Calculated properties

| formula | space group | case | method | remark | result |
|---|---|---|---|---|---|
| 2H-WSe2 | P63/mmc | Nb on W's site next to O on Se's site | HSE06 | - | net magnetic moment of the defect with charge 0 1 μ_B; net magnetic moment of the defect with charge -1 0 μ_B |
| monoclinic C$_{4}$H$_{6}$DyFO$_{6}$(001) surface | No. 12 | half a plane of F termination above 2 H, from the bulk band edges | r2SCAN+rVV10 | 4f levels left out | ionization energy 7.8 eV |